At the DD-r²SCAN level, selenium substituting for arsenic (Se_As) in zinc-blende AsGa (in its lowest form at each charge) shows a triply degenerate eigenvalue of the elastic dipole tensor (q = +1, EF = Ev, > 0 for dilatation of the crystal) of 1.9 eV.